Calculated properties

We ran r2SCAN+rVV10 on a wurtzite-phase Al₀.₆₇Sc₀.₃₃N(0001) layer between two molybdenum (110) contacts held at the same potential (8 cation planes thick, ordered alloy with zigzag chains of the rarer cation, at +2% biaxial strain, bcc Mo strained to fit the film, abrupt single-domain model, planes counted from the interface that the polarization points away from) (remark: not checked against measurements; the electrode is strained by up to 5.7%) and found that its local density of states at the Fermi energy in cation plane 1 is 0.046 per eV per cation, its local density of states at the Fermi energy in cation plane 2 is 0.0059 per eV per cation, its local density of states at the Fermi energy in cation plane 3 is 0.00085 per eV per cation, its local density of states at the Fermi energy in cation plane 4 is 0.00016 per eV per cation, its local density of states at the Fermi energy in cation plane 5 is 0.00035 per eV per cation and its local density of states at the Fermi energy in cation plane 6 is 0.0018 per eV per cation.

We ran r2SCAN+rVV10 on a surface F atom (bonded to Al; 0.3 Å below the adsorbate-free surface's top heavy atom) beside intact adsorbed CO on AlN(0001) with 75% F coverage relative to the top-layer Al sites (surface coverage 1.00 nm⁻²) (remark: the slab has an unscreened polarization field; a bond of the surface opens) and found that its fluorine–aluminum bond length is 1.73 Å.

We ran LAK on r2SCAN geometries on a Ga atom (bonded to 5 O at 1.85 to 2.04 Å) in non-crystalline In–Ga–Zn oxide with [In]:[Ga]:[Zn] = 1:4:1 (defect-free, melt-quenched sample 5) (remark: such values missed their lab check; a learned potential made the glass) and found that its quadrupole interaction constant C_Q of the ⁷¹Ga nucleus is -14.7 MHz.

We ran r2SCAN on the point defect Sn_Au in purple plague [Fm-3m] (remark: not checked against measurements) and found that its defect formation energy of dissolved Sn, chemical potentials fixed by bulk Sn and bulk Au is 1.92 eV.

When an O interstitial defect near the Al₂O₃–GaN(0001) interface (5.9 Å into the GaN from interface 1, the Ga face, (0001), of GaN against Al2O3, bonded to 4 Ga at charge +2, bonded to 3 Ga + 1 N at charge 0) is calculated with TASK (remark: one site in one model; shallow levels aren't counted; includes a wider rearrangement of the stack; the defect moves or rebonds away from this site), the equilibrium charge state with EF = E_VBM of GaN is 2 e and the equilibrium charge state with EF at the conduction band edge of GaN is 0.00 e.

When the Cᵢ-v_Si complex in titanium disilicide [Cmcm] (vacancy on the 4c Si site whose nearest neighbor is Si at 2.51 Å, in a hole beside the vacant site) is calculated with RPBE + defect scattering theory (remark: not checked against measurements), the direction-averaged residual resistivity per atomic percent in the dilute limit is 63.5 μΩ cm per at.%.

When a Zn atom (bonded to 4 O; 3.59 Å from the defect) at an O vacancy (charge +2; the missing O was bonded to 2 Ga and 2 Zn; nearest metals Ga at 1.9 Å, Zn at 2.4 Å, Ga at 2.4 Å, Zn at 2.5 Å and Zn at 3.6 Å) in non-crystalline In–Ga–Zn oxide with [In]:[Ga]:[Zn] = 2:1:3 is calculated with HSE06 on r2SCAN geometries (remark: such values missed their lab check; a learned potential made the glass; includes a lasting rearrangement of the glass), the QCC C_Q for Zn-67 is 18.4 MHz.

We ran DD-r2SCAN on the Sn_In-W_In complex in IGZO [P2/m] (ordered cations, on the In site with 6 O neighbours (mean 2.19 Å) and the In site with 6 O neighbours (mean 2.19 Å), spin 1 μB at q = +3 and 2 μB at q = +2, metastable configuration at q = +2) (remark: the pair isn't bound at some charges; the carrier changes its orbital on the way; such barriers missed their lab check, and real ones can be far lower) and found that its Marcus barrier for electron capture in charge state +3 is 0.00 eV and its Marcus-theory energy barrier to hole capture, initial charge +2 is 0.70 eV.

When Ru solute at the Σ9 (221)[1-10] STGB in fcc Rh (on Rh sites, solute coverage 2.31 atoms/nm²) is calculated with r2SCAN, the nearest-neighbor Ru-Rh distance (shortest) is 2.66 Å, the Bader charge on the ruthenium solute is 0.26 e and the additional expansion perpendicular to the boundary plane vs. the clean boundary is 0.00 Å.

When the third transition state in the aqueous cleavage of the Si-O bond of SiF3-OAl(OH)2(H2O) (a cluster model of a silicate of Al) by OH⁻ (3 further explicit waters, etchant at 1 mol/L, associative path; at this point: H transfer) is calculated with B3LYP-D4/C-PCM, the Si–O distance to the leaving group is 1.679 Å and the magnitude of the imaginary wavenumber is 595 1/cm.

When the reaction H2O(g) → O(surface) + H2(g) on initially unpassivated silver (100) surface with oxygen adsorbed to an areal density of 12.0 atoms/nm² (periodic surface cell, 1.33 nm² in area) is calculated with r2SCAN+rVV10 (remark: this method missed its lab check; a rebuilt layer, which a real surface needn't reach), the cumulative average reaction energy up to this coverage, starting from zero is 1.86 eV.

When interstitial H atom in the vicinity of the a-Al₂O₃/a-Si₃N₄ interface (host a-Si₃N₄, depth from interface 2: 3.8 Å, bonded neighbors: 1 N at q = +1, 1 Si at q = -1) is calculated with TASK (remark: one site in one model; not converged with the cell's size; its depth differs with its charge; the same calculation in HSE06 missed its lab check), the Fermi level above the amorphous Si₃N₄ VBM at which charge states +1 and -1 have equal formation energy is 1.43 eV.

We ran ωB97M-V/SMD//B3LYP-D4 on the aqueous cleavage of the Si-N bond of the silicon-rich nitride cluster model Si(SiH₃)₂(NH₂)-NHSiH₃ by HF (associative attack at 1 molar etchant, with 3 more water molecules included explicitly) (remark: this method missed its lab check; probably overstates the barrier, as another protonated group would leave first; a lower path may exist; ωB97M-V's Si-N barriers are far below those from measured etch rates) and found that its electronic part (gas phase) of the Gibbs activation barrier at 25 °C is 65.4 kJ mol⁻¹, its ΔΔG‡_solv (continuum model, 25 °C) is 14.4 kJ mol⁻¹, its contribution of the zero-point energy change to the free energy of activation at 25 °C is -11.2 kJ mol⁻¹, its thermal enthalpy contribution to the Gibbs free energy of activation at 25 °C is -4.1 kJ mol⁻¹ and its entropic contribution (−TΔS‡) to the Gibbs free energy of activation at 25 °C is 7.5 kJ mol⁻¹.

When AlH(CH₃)₂* dissociating to Al(CH₃)₂* + H* on Al/Sc-terminated Al₃Sc(111) at 2.5 Me-amd/nm² (2.03 nm² cell, Me-amd: N,N'-dimethylacetamidinate) is calculated with harmonic transition-state theory on optB88-vdW//rev-vdW-DF2 (remark: the same calculation in rev-vdW-DF2 missed its lab check on clean surfaces' barriers), the log10 of the rate constant of the forward reaction in s⁻¹ at 200 °C is 12.4, the log10 of the rate constant of the forward reaction in s⁻¹ at 300 °C is 12.5, the log10 of the rate constant of the forward reaction in s⁻¹ at 400 °C is 12.6, the log10 of the reverse reaction rate per site in s⁻¹ at unit coverages and 300 °C is 10.1 and the log10(sr) at 300 °C, with sr the reactive sticking coefficient without blocking by the layer is 0.0.

When an ordered monolayer of the carboxylic acid C11H5F17O2 (R-COOH → RCOO* + H*, R = 1H,1H,2H,2H-perfluorodecyl, H* on a surface anion) on bare GaN(10-10) surface (2.03 molecules/nm², 1 per cell) is calculated with optB88-vdW on rev-vdW-DF2 geometries (remark: not checked against measurements), the ΔE_rxn per molecule (vs uncoated surface + gas, negative if favourable) is -4.66 eV.

We ran HSE06 on r2SCAN geometries on a Ga atom (bonded to 4 O; 3.27 Å from the defect) at an O vacancy (charge +2; the missing O was bonded to 4 Zn; nearest metals Zn at 2.3 Å, Zn at 2.5 Å, Zn at 2.7 Å, Zn at 2.7 Å and Ga at 3.3 Å) in amorphous oxide of Ga and Zn in the atomic ratio 1:1 (remark: such values missed their lab check; a learned potential made the glass) and found that its quadrupole interaction constant C_Q of the ⁷¹Ga nucleus is -17.4 MHz.

When the point defect Hg_Si in α-quartz silica [P3₂21] (charge -1, spin 1/2, about C2 symmetry, nucleus: Si with 4 O at 1.58 to 1.64 Å, 3.38 Å from the atom with the most spin, mean of 2 alike) is calculated with HSE06 (remark: the isotropic part lacks core polarization), the weakest principal silicon-29 hyperfine coupling is 4.69 MHz, the intermediate-magnitude principal value of the ²⁹Si hyperfine tensor is 8.48 MHz and the silicon-29 hyperfine interaction along the principal axis of strongest coupling is 8.71 MHz.

We ran r2SCAN+rVV10 on the band of the antisymmetric stretch of H bonded to Ge and Si (one mode per cell) at the reacting site after the step Ge2H6(g) → Ge2H5* + H* (at the two atoms of one dimer (bare Si and bare Ge)) on clean Si(001)-(2×1) surface (computational cell 2.4 nm² in area) (remark: not checked against measurements; the product may have lower forms) and found that its infrared intensity I⊥ (per cell, field perpendicular to the surface plane) is 140 km/mol.

We ran HISS on the Be_Si-Ti_Si complex in 4H-silicon carbide (at the h site of Si and the k site of Si, spin moment 1 μB in charge state -1 and 0 μB in charge state -2) and found that its configuration coordinate displacement ΔQ for the -1/-2 transition is 1.32 amu^½ Å and its max. atomic displacement, -1/-2 is 0.28 Å.

We ran CCSD(T)//ωB97X-D3(BJ) on the protolytic elimination of HF from Ga(OH)F₂ + H₂O to form Ga(OH)₂F in the gas phase and found that its ΔH of reaction at 298 K is 16.3 kJ mol⁻¹.

When interface diffusion of P along the Ir(111)‖3C-SiC(111) coincidence interface (Si-terminated 3C-SiC) (commensurate 4:3 interface supercell, rotated 30°, SiC strained 1.9%/1.9%) is calculated with PBEsol (remark: the same calculation in r2SCAN missed its lab check; an idealized interface), the relative stability of substitutional P (energy above the lowest-energy P state there) is 0.00 eV, the E(P_Ir + V_Ir pair) − E(most stable P state there) is 1.14 eV and the energy difference between the P interstitial or interstitialcy and the most stable state of P there is 1.91 eV.

We ran r2SCAN+rVV10 on planar-constrained hexagonal h-ZnO with 8.33% of the cations replaced by Na and 8.33% by Y (zero stress, one Zn₄₀Na₄Y₄O₄₈ special quasirandom structure (SQS)) (remark: not checked against measurements) and found that its lattice parameter a is 3.478 Å and its unit-cell parameter c is 4.518 Å.

When the etch step (*O)2Si(OH)2 + H2O(g) → (*O)Si(OH)3 + *OH (H2O breaking the Si-O back bond, with a neighbouring group of the surface as the proton's relay; once the site has reacted with 1 H2O) on amorphous Si2N2O with 1.7 NH2, 3.4 OH and 3.4 NH per nm² (at the Si that starts bonded to O at 1.60, O at 1.63, O at 1.63 and O at 1.63 Å, whose 1.63 Å bond breaks, 1.18 nm² cell) is calculated with r2SCAN+rVV10 (remark: one patch of a glass that a learned potential made; one site of one small amorphous model; the surface is metastable, as it has a lower form), the HOMO level of the slab before the etch step (E_vac = 0) is -5.88 eV and the pre-reaction lowest unoccupied energy level of the slab with respect to vacuum is -1.40 eV.

We ran r2SCAN+rVV10 on antipolar orthorhombic (Pbca) HfO2 with Nd on 6.25% of the cation sites and compensating vacancies on 1.56% of the O sites (clamped to the polar phase's (001) plane at 0% biaxial strain, in its own lowest orientation, one quasi-random Hf30Nd2O63 cell) and found that its volume/cation is 33.65 Å3 and its average biaxial film stress σf (compressive negative) is 0.9 GPa.